First-principles data

Formula & Symmetry & Theory & Remark & Calculated energy gap [eV] & experiment \\
\hline
herderite (CaBe(PO4)F) & - & DFT-HSE06 & - & 8.14 & - \\
Rb2AgCu2Cl6 & C2/m & DFT-HSE06 & - & 0.00 & - \\
La6In2O & Fm-3m & DFT-r2SCAN & - & 0.00 & - \\
Cu3BrF4 & C2/c & DFT-r2SCAN & - & 0.00 & - \\
CsScF4 & Cmcm & DFT-HSE06 & - & 8.42 & - \\
Cu2AsO4 & P-1 & DFT-HSE06 & - & 1.28 & - \\
Ba6ZnMn2Cl6F12 & P-3 & DFT-HSE06 & - & 5.28 & - \\
Cs2TlScF6 & Fm-3m & DFT-r2SCAN & - & 5.57 & - \\
FeVO4·H2O & P-1 & DFT-HSE06 & - & 3.67 & - \\
PtS2 & Fd-3m & DFT-HSE06 & - & 2.11 & PtS2 (P-3m1): band gap = 0.95 eV \\
Sr4MnRuO8 & Cmmm & DFT-HSE06 & - & 1.38 & - \\
K4Np3MoO12 & Im-3m & DFT-HSE06 & - & 2.36 & - \\
BaFe2F8 & C2 & r²SCAN+U & - & 3.90 & - \\
BaGaAlO4 & C2 & DFT-HSE06 & - & 5.36 & - \\
Cs4Sb2S5 & Cm & r²SCAN+rVV10 & - & 2.54 & - \\
BaNi2V2O8 (barium nickel vanadate) & R-3 & DFT-HSE06 & - & 4.20 & - \\
CsMn4As3 & P4/mmm & DFT-r2SCAN & - & 0.67 & - \\
NaYbP2S6 & P-1 & DFT-HSE06 & - & 1.41 & - \\
Na2MgH4 & I41/acd & DFT-r2SCAN & - & 4.11 & - \\
LaZn3N3 & P63/mmc & DFT-HSE06 & - & 1.89 & - \\
C12H18N2O2 & P21/c & DFT-HSE06 & - & 6.12 & - \\
K3Pm3NpS8 & R-3m & DFT-HSE06 & 4f levels left out & 2.99 & - \\
SrAgAu2Zn & I-4m2 & DFT-r2SCAN & - & 0.00 & - \\
V4CrAl & C2/m & DFT-r2SCAN & - & 0.00 & - \\